According to DFT-r2SCAN, a neutral vacancy on the Zr sublattice (13-fold site) in Zr₄Co₇Ge₃Si₃ (space group No. 160) (34 atoms/cell) has a mean outward shift of the defect site's first shell of neighbours of -0.057 Å and a largest shift of a host atom of 0.183 Å.

According to DFT-r2SCAN, a neutral Ru antisite on the Ir site in RuIrO₄ (space group No. 65) (24 atoms/cell) has a mean outward shift of the defect site's first shell of neighbours of -0.015 Å and a largest shift of a host atom of 0.021 Å.

According to DFT-r2SCAN, a neutral vacancy on the Ga sublattice (site 2 of 2) in InGaN₂ (space group No. 9) (32 atoms/cell) has a mean outward shift of the defect site's first shell of neighbours of 0.262 Å and a largest shift of a host atom of 0.362 Å.

At the DFT-r2SCAN level, a neutral Ga antisite on the Zr site (next to 3 Bi, 2 Ga and 10 Zr) in Zr₁₀Ga₃Bi₃ (space group No. 189) (32 atoms/cell) shows a mean outward shift of the defect site's first shell of neighbours of 0.025 Å and a largest shift of a host atom of 0.387 Å.

According to DFT-r2SCAN, a neutral Pd-on-Ag antisite in ScPd2Ag (space group P4/mmm) (32-atom cell) has a mean outward shift of the defect site's first shell of neighbours of -0.024 Å and a largest shift of a host atom of 0.080 Å.

According to DFT-r2SCAN, a neutral Mg vacancy (site 3 of 4) in Ca3Mg7Ag4 (space group C2/m) (42-atom cell) has a mean outward shift of the defect site's first shell of neighbours of -0.009 Å and a largest shift of a host atom of 0.222 Å.

According to DFT-r2SCAN, a neutral Mn vacancy in MnCO3 (space group P2/c) (40-atom cell) (remark: not the ground state) has a mean outward shift of the defect site's first shell of neighbours of 0.266 Å and a largest shift of a host atom of 0.380 Å.

At the DFT-r2SCAN level, a neutral vacancy on the Pb sublattice (site 1 of 3) in alamosite (PbSiO₃) (60 atoms/cell) shows a mean outward shift of the defect site's first shell of neighbours of 0.085 Å and a largest shift of a host atom of 0.638 Å.